First-principles data

We ran DFT (PBE) on hcp magnesium metal in P63/mmc (2 GPa) (remark: doubtful) and found that its density of states within about 0.2 eV of the Fermi level is 0.365 states/eV per atom.